First-principles data

compound  case  theory  remark  result
amorphous SiO2 surface with an OH density of 4.1 nm⁻²  reaction [C2H3O2]* + HfCl4 → Cl* + [C2H3O2]HfCl3 at a full inhibitor layer of acetic acid (bound by AcOH + OH* → C2H3O2* + H2O; 3.4 per nm²), less one molecule per cell,, in-plane cell area 1.45 nm²  r²SCAN+rVV10  one patch of a glass that a learned potential made; the slab has a lower form  reacting Hf–O bond distance at the saddle point 2.48 Å; reacting Cl–Si bond distance at the saddle point 2.49 Å; reacting Hf–Cl bond distance at the saddle point 2.51 Å; reacting O–Si bond distance at the saddle point 1.83 Å
bare W(110) slab  reaction [C2H5O]* + Hf(NMe2)4 → NMe2* + [C2H5O]Hf(NMe2)3 (Hf(NMe2)4 = tetrakis(dimethylamido)hafnium) at a full inhibitor layer of ethanol (bound by EtOH → C2H5O* + ½ H2; 6.7 per nm²), in-plane cell area 1.48 nm²  r²SCAN+rVV10  an inhibitor lifts off the surface, over an unknown barrier; an unconfirmed saddle  reacting Hf–O bond distance at the saddle point 2.05 Å; reacting Hf–N bond distance at the saddle point 2.89 Å; reacting N–W bond distance at the saddle point 2.43 Å
a-Si3N4 surface bearing 4.3 NH2 groups and 4.3 NH groups per nm²  reaction [CHO2]* + Hf(NMe2)4 → NMe2* + [CHO2]Hf(NMe2)3 (Hf(NMe2)4 = tetrakis(dimethylamido)hafnium) at a full inhibitor layer of HCOOH (bound by HCOOH + NH2* → CHO2* + NH3; 4.3 per nm²), less one molecule per cell,, in-plane cell area 1.16 nm²  r²SCAN+rVV10  an unconfirmed saddle; one patch of a glass that a learned potential made; the slab has a lower form  reacting Hf–O bond distance at the saddle point 2.90 Å; reacting N–Si bond distance at the saddle point 2.46 Å; reacting Hf–N bond distance at the saddle point 2.25 Å; reacting O–Si bond distance at the saddle point 1.78 Å
bare Ru(0001)  reaction [C2H3O2]* + HfCl4 → Cl* + [C2H3O2]HfCl3* at a full inhibitor layer of acetic acid (bound by AcOH → C2H3O2* + ½ H2; 7.6 per nm²), less one molecule per cell,, 1.57 nm² cell  r²SCAN+rVV10  -  reacting Hf–O bond distance at the saddle point 3.05 Å; reacting Hf–Cl bond distance at the saddle point 2.51 Å; reacting Cl–Ru bond distance at the saddle point 2.58 Å